Formula; Space group; System; Theory; Remark; net spin magnetic moment per cell [μ_B]; Highest spin moment of any atom [μ_B]
Ba1 Co1 H6 Na1; #216; Y replacing Ba, 1 in 4; DFT-LDA; doubtful: differences from other cells or methods may come from unequal k-meshes, smearings or other settings; 0.000; 0.000
Ag1 Cd1 La1 P2; #156; neutral P monovacancy (next to 3 Ag, 1 Cd and 3 La), 45-atom cell; WC; doubtful; 0.237; 0.037